{"compound": "W3MoS7Se", "space_group": "P3m1", "method": "HSE06@PBE", "calculated VBM–CBM gap [eV]": 1.1}
{"compound": "ordered InSb0.25As0.75", "space_group": "P-43m", "method": "PBEsol", "bulk modulus B [GPa]": 51}
{"compound": "AlO3Y", "space_group": "R-3c", "system": "+3% biaxial strain in the (0001) plane", "method": "PBE", "remark": "doubtful", "static dielectric constant": 68, "expt.": "unstrained AlO3Y (orthorhombic, Pnma): static permittivity = 16 (at 1 MHz)"}
{"compound": "Bi2HgO6Ti", "space_group": "P4mm", "method": "LDA", "cell volume per atom [Å³/atom]": 14}
{"compound": "β-NiZn", "space_group": "Pm-3m", "system": "-3.6% uniaxial strain along [001]", "method": "PBE", "remark": "without LO-TO splitting", "ω_max(Γ) [cm-1]": 240}
{"compound": "ordered Mg0.5Zn0.5O", "space_group": "P3m1", "system": "+2% biaxial strain in the (11-20) plane", "method": "MACE-MPA-0 (machine-learned potential)", "energy difference ΔE with respect to the unstrained lattice [meV atom⁻¹]": 5.483, "average in-plane stress (tensile positive) [GPa]": 3.605}
{"compound": "Fe3Mn", "space_group": "P4/mmm", "system": "+2% biaxial strain in the (100) plane", "method": "PBEsol", "cell volume per atom [Å³/atom]": 11}
{"compound": "GeHf2O8Si", "space_group": "I-4", "method": "r2SCAN", "heat of formation [eV/atom]": -3.2}